Within HSE06, the vacancy–tungsten complex (V_O–W_Hf) in m-HfO2 (charge +2, spin 1, on the O site with 3 Hf at a mean 2.08 Å, about C1 symmetry, nucleus: W with 6 O at 1.93 to 2.23 Å, part of the defect and with the most spin) (remark: transition-metal guests' couplings missed their lab check; much of the isotropic part may be the PAW potential's error; the PAW potential made test molecules' isotropic parts too large; the orbital term is left out, and may be large; the isotropic part lacks core polarization; in a test radical the isotropic part was over 25% off the all-electron value) is found to have an isotropic ¹⁸³W hyperfine coupling a of -55.8 MHz.